DFT results

Task: estimate the r2SCAN+rVV10 result for TaP2Se6 (R3).
Answer: imaginary part of the interband dielectric function at 3 eV 6.8 and imaginary part of the interband dielectric function at 5 eV 8.1

Task: estimate the r²SCAN result for LiBaB9O15 (R3c).
Answer: magnitude of the Ba quadrupole coupling constant 52.1 MHz and highest zero-field quadrupole resonance frequency of the Ba nuclei 26.0 MHz

Task: estimate the r2SCAN+rVV10 result for Na6MnSe4 (P6_3mc).
Answer: stiffness coefficient c11 49.0 GPa, stiffness coefficient c12 27.0 GPa, stiffness coefficient c13 18.2 GPa, stiffness coefficient c33 41.1 GPa and stiffness coefficient c44 11.8 GPa

Task: estimate the r²SCAN result for Pt3InB (R-3m).
Answer: principal EFG component V_zz at the In site 7.34 ×10²¹ V/m², η_Q(In) 0.00, magnitude of the In quadrupole coupling constant 137 MHz, highest zero-field quadrupole resonance frequency of the In nuclei 22.8 MHz, principal EFG component V_zz at the B site -0.71 ×10²¹ V/m² and η_Q(B) 0.00

Task: estimate the r²SCAN result for Rb2Gd4Ag4S9 (C2/m).
Answer: T_CW -14 K

Q: What does r²SCAN give for BaLaMgRuO6 (I-4)?
A: The principal EFG component V_zz at the Ru site is -0.53 ×10²¹ V/m², the η_Q(Ru) is 0.06, the magnitude of the Ru quadrupole coupling constant is 5.92 MHz and the highest zero-field quadrupole resonance frequency of the Ru nuclei is 1.77 MHz.

Task: estimate the r²SCAN result for Cu3Ag (C2/m).
Answer: formation enthalpy 0.09 eV/atom

Task: estimate the r2SCAN+U result for NiSb2F8 (C2/c).
Answer: average Bader volume of Ni 8.8 Å³, average Bader volume of Sb 19.9 Å³ and average Bader volume of F 15.5 Å³

Task: estimate the r²SCAN result for AgAu4Zn2Si (R-3m).
Answer: formation enthalpy -0.04 eV/atom

Q: What does r²SCAN give for Sc4Zn2GaAl (R-3m)?
A: The N(E_F) is 0.61 per eV per atom.

Task: estimate the r²SCAN result for Y2Mo2C3 (C2/m).
Answer: stiffness coefficient c11 289 GPa, stiffness coefficient c12 102 GPa, stiffness coefficient c13 121 GPa, stiffness coefficient c22 286 GPa, stiffness coefficient c23 63.4 GPa and stiffness coefficient c33 365 GPa

Q: What does r2SCAN+rVV10 give for C5H6BiCl4N (Cc)?
A: The average Bader volume of N is 13.6 Å³, the average Bader volume of H is 5.4 Å³, the average Bader volume of Bi is 20.9 Å³, the average Bader volume of C is 11.0 Å³ and the average Bader volume of Cl is 33.3 Å³.

Q: What does r2SCAN+rVV10 give for Cd2As3I (C2/c)?
A: The VB1–VB2 splitting is 0.44 eV.

Task: estimate the r²SCAN result for ZnSbF5 (Cc).
Answer: electron effective mass m* 0.82 m₀

Q: What does r2SCAN+rVV10 give for La5GaBi2 (Pbam)?
A: The stiffness coefficient c44 is 33.1 GPa, the stiffness coefficient c55 is 33.7 GPa and the stiffness coefficient c66 is 23.5 GPa.

Task: estimate the r2SCAN+rVV10 shifted to the HSE06 gap result for C9H12N6O5 (P-1).
Answer: static index of refraction (electronic only) 1.75, high-frequency dielectric constant ε_∞ 3.08, RI at 589 nm 1.80, long-wavelength refractive-index anisotropy 0.424, birefringence value (Δn) at λ = 589 nm 0.505 and Abbe number 19